Within r2SCAN+rVV10, an unsupported (-111) nanosheet comprising 8 cationic layers of m-Hf0.5Zr0.5O2 (P21/c) (Hf/Zr alternating plane by plane, lateral cell relaxed, areas of the unrelaxed cut, unpassivated) (remark: not checked against measurements) is found to have an average metal–oxygen bond distance for O bonded to 2 cations on the side with the lower vacuum level of 1.97 Å, an average Bader charge of O bonded to 2 cations at the surface with the lower vacuum level of -1.20 e, an average metal–oxygen bond distance for O bonded to 3 cations on the side with the lower vacuum level of 2.14 Å, an average Bader charge of O bonded to 3 cations at the surface with the lower vacuum level of -1.33 e, an average metal–oxygen bond distance for O bonded to 4 cations on the side with the lower vacuum level of 2.19 Å and an average Bader charge of O bonded to 4 cations at the surface with the lower vacuum level of -1.36 e.